First-principles data

monoclinic zirconium oxide in No. 14, Sn_Zr, charge -1, spin 1/2, about C1 symmetry, nucleus: Zr with 7 O at 2.07 to 2.27 Å, 3.52 Å from the atom with the most spin by DD-PBE0 on HSE06 geometries (remark: this charge is never the stable one) → ⁹¹Zr quadrupole coupling constant CQ -20.9 MHz, Voronoi atomic spin population ρ 0.014 electrons